DFT results

With r2SCAN meta-GGA, we obtain for a C interstitial adjacent to a C interstitial in 4H-carborundum (4H polytype, charge +1, Cs symmetry, local vibrational mode: the 3rd highest of 4, shared by the defect's C and C) an isotope shift of the harmonic wavenumber (¹³C in place of ¹²C at both of the defect's C) of -32.9 cm-1.
With r2SCAN meta-GGA, we obtain for F at an interstitial site adjacent to a Ca dopant on a Ga site in wurtzite gallium mononitride (charge -1, C1 symmetry, local vibrational mode: the 2nd highest of 9, mostly of atoms other than the defect's F) (remark: may lie within the host's longitudinal optical band) an isotope shift of the harmonic wavenumber (¹⁵N in place of ¹⁴N at an N 2.33 Å from the defect's F) of -19.8 cm-1.
Calculations on a N dopant on an O site adjacent to an Al dopant on an Y site in cubic yttrium sesquioxide (Ia-3, cubic) (charge +2, C1 symmetry, local vibrational mode: the 4th highest of 5) with r2SCAN meta-GGA (remark: its lab check passed, but had no case like this) yield an isotope shift of the harmonic wavenumber (¹⁵N in place of ¹⁴N at the defect's N) of -2.0 cm-1 and an isotope shift of the harmonic wavenumber (¹⁸O in place of ¹⁶O at an O 1.81 Å from the defect's Al) of -21.8 cm-1.
Calculations on H at an interstitial site adjacent to a S substitutional in α-germanium (at the measured lattice, charge +1, C3v symmetry, local vibrational mode: the highest of 3, mainly a stretch of Ge-H) with r2SCAN meta-GGA (remark: the cell may be too small) yield an isotope shift of the harmonic wavenumber (D in place of the defect's H) of -613.6 cm-1 and a harmonic H/D wavenumber ratio (D in place of the defect's H) of 1.405.